At the rev-vdW-DF2 level, adsorbed SiHI2 on the Ni-terminated δ-phase Ni2Si(100) slab (lattice parameters b < a < c) with a preadsorbed CH2CHCH2 coverage of 2.9 nm⁻² (cell cross-section 1.05 nm^2) (remark: this method missed its lab check on clean surfaces; the layer rearranges into a higher form than its reference, and a lower one may exist) shows a formation energy referenced to gas-phase HI, SiH4 and H2 of -2.92 eV.